rev-vdW-DF2 gives SiCl3_ads on iridium (111) a net atoms-in-molecules (AIM) charge of the adsorbate of 0.34 e, a change in work function due to adsorption of one adsorbate per 1.03 nm² of -0.02 eV and a top harmonic vibrational frequency of the adsorbed species of 523 cm⁻¹.
ωB97M-V with measured sublimation enthalpies and rev-vdW-DF2's formation energy of the solid predicts that the reaction 7/6 [Al(N(CH3)2)3]2(g) + TiBr4(g) → TiAl(s) + 4/3 AlBr3(g) + 7/2 HN(CH3)2(g) + 7/2 CH3NCH2(g) (remark: this method missed its lab check) has a ΔH(298 K) of reaction of 7.24 eV.
r²SCAN predicts that Al at the Σ7 (321)[-111] STGB of bcc Mo (Mo-site substitution at the site of greatest compression, GB area per solute 0.93 nm²) (remark: this method missed its lab check) has a solute binding energy relative to a substitutional site in bulk Mo, negative if bound of -0.41 eV.
DD-r2SCAN predicts that the La vacancy (V_La) in hexagonal lanthanum sesquioxide (spin-polarized, total moment 1 μB at charge state 0 and 0 μB at charge state -1, not the lowest-energy structure but a metastable one at charge state -1) (remark: the same atoms are lower as another defect; from an extrapolated curve; such values missed their lab check) has an energy released on relaxing charge state 0 from the equilibrium geometry of charge state -1 to its own of 1.42 eV and a Huang–Rhys factor in charge state 0, starting from the geometry of charge state -1 of 46.
scalar-relativistic r2SCAN predicts that a two-atom system of uncharged Zr and Sn in free space (lowest electronic state found, unrestricted calculation) has a ⟨S²⟩(R = 2.2 Å) of 2.04 and a ⟨S²⟩(R = 2.4 Å) of 6.09.
HSE06 predicts that interstitial Ar in InAl7N8 (Cm) (an ordered alloy, with the pure elements as reservoirs) (remark: a lower state may be missing; not checked against measurements) has an E_form (EF at midgap) of 9.53 eV, a preferred defect charge q with the electron chemical potential at mid-gap of 0.00 e, an E_f(q = +2, EF = E_VBM) of 6.91 eV, an E_f(q = +1, EF = E_VBM) of 7.51 eV and an E_f(q = 0, EF = E_VBM) of 9.53 eV.
HISS gives Sr incorporated on the Hf sublattice (Sr_Hf) in baddeleyite-type hafnium(IV) oxide (spin-polarized, total moment 0 μB at charge state 0 and 1 μB at charge state -1, not the lowest-energy structure but a metastable one at charge state 0) (remark: one charge is never the lowest (negative U); this method missed its lab check) a (0/1−) CTL above the VBM of 1.74 eV and a (0/1−) CTL below the CBM of 4.84 eV.
B2GP-PLYP-D3(BJ)//ωB97X-D3(BJ) gives the gas-phase electron-impact dissociative ionization In(AsH3) + e⁻ → AsH3⁺ + In + 2e⁻ (remark: not checked against measurements) a thermodynamic threshold energy at 0 K of 9.76 eV.
DD-RSH-CAM gives vanadium incorporated on the Si sublattice in alpha-trisilicon tetranitride (Wyckoff 6c, CN = 4 (N), d_avg = 1.74 Å) (remark: less sure for a partly filled d or f shell; a charge may not be stable; the carriers may be the host's own; this method missed its lab check) a (2−/4−) CTL above the VBM of 7.05 eV and a (2−/4−) CTL below the CBM of 0.20 eV.
PBEsol predicts that cubic NiAl (nickel monoaluminide) (Pm-3m) (compression ∥ [100], all other σij = 0) (remark: past the first instability in r2SCAN) has a compressive true stress σ_true at 24% compressive strain of 128.8 GPa, a compressive true stress σ_true at 26% compressive strain of 156.7 GPa, a compressive true stress σ_true at 28% compressive strain of 184.8 GPa and a compressive true stress σ_true at 30% compressive strain of 214.7 GPa.
PBE0-D3(BJ)/SMD//B3LYP-D4 with 12 explicit outer waters predicts that the conversion of aqueous [Pb(NH3)(H2O)5]²⁺ to [Pb(NH3)(OH)(H2O)2]⁺ and H⁺ accompanied by loss of 2 H2O molecules (remark: the same calculation in ωB97M-V/SMD missed its lab check; the method's mean absolute error on like measurements is 2.2 log units) has a pK_a at 25 °C of 5.2.
LAK on r2SCAN geometries predicts that an In atom (bonded to 6 O; 3.97 Å from the defect) at interstitial H (charge +1; as a hydroxyl; nearest metals In at 2.5 Å, Zn at 2.6 Å, In at 2.8 Å, In at 2.8 Å and Zn at 2.8 Å) in amorphous oxide with a metal composition of In:Ga:Zn = 3:1:1 (remark: such values missed their lab check, which had only other elements; a learned potential made the glass; includes a lasting rearrangement of the glass) has a ¹¹⁵In C_Q of -174 MHz.
r2SCAN+rVV10 predicts that a rearranged surface-fluorinated rutile TiO2(110) slab (terminal F_t and bridging F_br) with HF adsorbed at an areal density of 1.7 nm⁻² (simulation cell with a 1.15 nm² cross-section parallel to the surface) (remark: a rebuilt layer, which a real surface needn't reach; sensitive to the slab's thickness) has a mean Bader charge before modification of surface O bonded to 1 H of the added atoms of -1.11 e, a mean atoms-in-molecules (AIM) Bader charge after the modification for surface O having 1 added H in its coordination shell of -1.29 e, a mean O–Ti back-bond length before modification, for back bonds that stay intact, surface O bonded to 1 of the added H of 1.925 angstrom and a final mean length of surviving O–Ti back bonds at surface O coordinated by 1 added H of 2.114 angstrom.
RPBE-D3//r2SCAN+rVV10 gives SiF4 on H-terminated Si0.5Ge0.5(100)-(2×1), with one H per dimer atom (adsorbed as the whole molecule, 0.82 per square nanometre) (remark: not checked against measurements; one random arrangement of the alloy) a ΔE_ads (negative means binding) of -0.19 eV.
ωB97M-V//ωB97X-D3(BJ) gives gaseous In(CH2SiMe3)Cl2 (name: dichloro(trimethylsilylmethyl)indium) a C 2p character of the orbital vacated on vertical ionization of 60 %, a Cl 3p character of the orbital vacated on vertical ionization of 23 %, an In 5s character of the orbital vacated on vertical ionization of 4 % and a root-mean-square orbital radius r_rms of the electron removed by vertical ionization of 2.4 angstrom.
HSE06 predicts that O_i in a-In-Zn-O (In:Zn = 5:1) (peroxo species when q = 0, r(O–In) = 2.19, 2.20, 2.64 Å and, for the partner atom, r(O′–In) = 2.13, 2.29 Å) (remark: a learned potential made the glass; not checked against measurements, and a related check on crystals missed; the RPA puts such levels lower in energy; one site in one model; includes a lasting rearrangement of the glass) has a (0/2−) CTL below the CBM of 0.21 eV.
r²SCAN predicts that a Zn atom (neighbours O at 1.96, 2.01 and 2.03 Å; H at 1.67 Å; nearest metal Zn at 2.83 Å; 1.67 Å from the defect) at an O vacancy holding one H (charge +1; as H on metal; the missing O was bonded to 1 In and 3 Zn; nearest metals Zn at 1.9 Å, Zn at 1.9 Å, Zn at 2.5 Å, In at 2.7 Å and In at 3.3 Å) in amorphous oxide of In and Zn in the atomic ratio 1:3 (remark: not checked against measurements; a learned potential made the glass; the structure isn't a minimum in HSE06; without the cell's charged background, about 0.2 eV higher per unit of positive charge; with the core hole its sign may differ) has an initial-state chemical shift of the Zn 1s binding energy from its mean in the defect-free film of 0.74 eV and a change in the atom's initial-state Zn 1s binding energy on introducing the defect of 0.66 eV.
r2SCAN+rVV10 predicts that B-doped wurtzite GaN with B on 4.17% of cation sites (relaxed lattice parameters and positions (zero stress), one Ga46B2N48 SQS, no configurational averaging) has a mean Bader net atomic charge on gallium of 1.67 e, a mean Bader net atomic charge on boron of 2.20 e and a mean Bader net atomic charge on nitrogen of -1.69 e.
LAK on r2SCAN geometries gives a Zn atom (neighbours O at 1.89, 1.89, 1.97 and 2.27 Å; nearest metal Zn at 2.52 Å; 2.69 Å from the defect) at an O vacancy (charge +1; the missing O was bonded to 1 Ga and 3 Zn; nearest metals Ga at 1.7 Å, Zn at 1.9 Å, Zn at 2.2 Å, Zn at 2.7 Å and Zn at 3.3 Å) in amorphous Ga-Zn oxide (Ga:Zn = 1:5) (remark: a learned potential made the glass; the structure isn't a minimum in HSE06; this form is never the stable one in HSE06) a s-orbital spin population in the atom's PAW sphere of -0.002 electrons, an atomic p spin population (PAW sphere) of -0.002 electrons and a d spin density integrated over the atom's PAW sphere of 0.002 electrons.
HSE06 predicts that interstitial Br (Br_i) in alpha-aluminum(III) oxide (ground-state configuration along the migration path) (remark: a rival form or path lies close; not checked against measurements) has a relaxation volume ΔV_rel of the +1 charge state, Fermi energy at the valence band edge of 25.9 Å³ and a relaxation volume in charge state +1 with the Fermi level at the conduction band minimum of 34.1 Å³.
r2SCAN+rVV10 gives the reaction SiHCl3(g) → SiHCl2* + Cl* (dissociative adsorption; the two halves go to the two atoms of one dimer) at whichever two nearby dimer atoms give the lowest path (bare Si and bare Si) on clean Si(001)-2×1, strained by −1.5% in its plane (2.29 nm² cell) a new Si-Si bond length in the product of 2.33 angstrom and a length of the newly formed Cl-Si bond in the product of 2.08 angstrom.
r²SCAN gives a Zn atom (bonded to 4 O; 3.78 Å from the defect) at an O vacancy holding one H (charge +1; as H on metal; the missing O was bonded to 1 Ga and 3 Zn; nearest metals Ga at 1.7 Å, Zn at 1.9 Å, Zn at 2.5 Å, Zn at 2.6 Å and Zn at 3.2 Å) in amorphous oxide with a metal composition of In:Ga:Zn = 1:1:4 (remark: such values missed their lab check; a learned potential made the glass; includes a lasting rearrangement of the glass) a ⁶⁷Zn quadrupolar coupling constant C_Q of 11.6 MHz and an asymmetry parameter η of the electric field gradient tensor of 0.45.
LAK + Boltzmann transport with a constant mean free path gives tetragonal Nb5Sr2O9 (P4/mmm) (r2SCAN-relaxed structure) (remark: not checked against measurements) an orbital MR (B ⊥ I, Bλ = 100 T nm, three-axis average) of 0.79 %, an orbital MR (B ⊥ I, Bλ = 1000 T nm, three-axis average) of 50 %, an orbital magnetoresistance with field parallel to current (average of three axes, B times mean free path = 100 T nm) of 0.080 % and an orbital magnetoresistance with field parallel to current (average of three axes, B times mean free path = 1000 T nm) of 0.64 %.
r²SCAN gives an O atom (of a hydroxyl; neighbours Zn at 1.92 Å (which has 4 O), In at 2.06 Å (5 O); H at 0.991 Å; 0.99 Å from the defect) at interstitial H (charge -1; as a hydroxyl; nearest metals Zn at 2.4 Å, Ga at 2.5 Å, In at 2.5 Å, In at 3.0 Å and Ga at 3.2 Å) in amorphous In-Ga-Zn oxide (In:Ga:Zn = 2:2:1) (remark: not checked against measurements; a learned potential made the glass; it may ionize in a larger cell; metals trap two of the electrons, and in HSE06 such forms are almost never as stable as charge +1; without the cell's charged background, about 0.2 eV higher per unit of positive charge; with the core hole its sign may differ) an initial-state chemical shift of the O 1s binding energy from its mean in the defect-free film of 0.14 eV and a change in the atom's initial-state O 1s binding energy on introducing the defect of 0.21 eV.
r²SCAN gives HfO2 (polar orthorhombic, Pca2_1) co-doped with La on 6.25% and Gd on 6.25% of cation sites, with charge-compensating vacancies on 3.12% of the O sublattice (relaxed lattice parameters and positions (zero stress), one Hf28La2Gd2O62 SQS, no configurational averaging) a mean static k value at fixed strain of 23.6, a static dielectric constant along the long a axis at fixed strain of 20.3, an ε22(0), electronic plus ionic, at fixed strain of 24.4 and an εcc(0) at fixed strain, c being the polar axis of 26.3.
rev-vdW-DF2//r2SCAN+rVV10 gives the reaction HfCpCl3 → Hf(C5H5)Cl2* + Cl* (HfCpCl3 = trichloro(cyclopentadienyl)hafnium) at a full inhibitor layer of bis(dimethylamino)dimethylsilane (bound by SiMe2(NMe2)2 → SiC4H12N* + C2H6N*; 1.3 per nm²) on W(110) (clean surface) (cell footprint 1.48 nm²) (remark: not checked against measurements) a ΔETS (vs. separated reactants) of 0.83 eV, an activation energy from the adsorbed state of 1.31 eV and an energy change of reaction from isolated reactants to adsorbed products of 0.61 eV.
r2SCAN ΔSCF predicts that interstitial H (H_i) in CuAu-I ordered In0.5Ga0.5As (In and Ga in alternate (001) planes (the real alloy is mostly random), charge +1, atom: As with 1 H at 1.54 Å, 1 Ga at 2.48 Å and 2 In at 2.64 Å, 1.5 Å from the defect) (remark: such values missed their lab check; one k-point can split like atoms by about 0.3 eV) has a change in arsenic 3d binding energy from its perfect-crystal value of 0.80 eV, an initial-state component of the arsenic 3d XPS chemical shift, referenced to the defect-free host of 0.66 eV and a final-state contribution to the As 3d core-level shift relative to the perfect crystal of 0.14 eV.
transition-state theory on ωB97M-V//r2SCAN+rVV10 gives trimethoxy(propyl)silane adsorbed on amorphous MoO3 with 4.1 × 10¹⁴ OH/cm² (model of Mo native oxide) (cell footprint 1.46 nm²) (remark: not checked against measurements; one patch of a glass that a learned potential made) an Arrhenius activation energy for molecular desorption (250 °C) of 0.95 eV, a log10 of the rate constant for non-dissociative desorption in s⁻¹ at 150 °C of 8.3, a log10 of the rate constant for non-dissociative desorption in s⁻¹ at 250 °C of 10.5, a log10 of the rate constant for non-dissociative desorption in s⁻¹ at 350 °C of 12.0 and a log10 of the rate constant for non-dissociative desorption in s⁻¹ at 450 °C of 13.0.
HSE06 on r2SCAN geometries gives Ge (Fd-3m) (in tension along [100], other stresses relaxed) (remark: on a coarse k-mesh that may miss the band edges) a band gap at the r2SCAN maximum stress of 0.00 eV.
ωB97M-V/C-PCM//B3LYP-D4 gives the aqueous cleavage of the Ge-O bond of GeCl2(OH)-OGeH3 (a cluster model of GeO2) by F⁻ (3 further explicit waters, etchant at 1 mol/L, associative path) (remark: this method missed its lab check; the change with temperature is unreliable) a decadic logarithm of the Eyring–Polanyi rate per bond in s⁻¹ at 80 °C with etchant at 1 mol dm⁻³ of 6.8.
CCSD(T)//ωB97X-D3(BJ) predicts that the gas-phase dissociative electron attachment e⁻ + NbO → Nb⁻ + O (remark: not checked against measurements; some of this molecule's thresholds have a large triples correction; an atom's spin-orbit lowering may be too small) has a thermodynamic threshold energy at 0 K of 6.90 eV.
LAK on r2SCAN geometries gives an In atom (bonded to 4 O; 3.50 Å from the defect) at interstitial H (charge +1; as a hydroxyl; nearest metals Zn at 2.4 Å, Zn at 2.5 Å, In at 2.8 Å, Ga at 3.0 Å and In at 3.1 Å) in amorphous In-Ga-Zn oxide (In:Ga:Zn = 2:1:2) (remark: such values missed their lab check, which had only other elements; a learned potential made the glass) a ¹¹⁵In C_Q of -178 MHz.